PBEsol predicts that Cu1 Lu1 O3 (space group Pbcm) has a CBM effective mass of 3.38 m₀.